Calculations on Ti-site Hf in rutile TiO2 with HSE06 (remark: this charge state isn't settled) yield a hafnium displacement from the lattice site in the +2 charge state of 0.10 Å.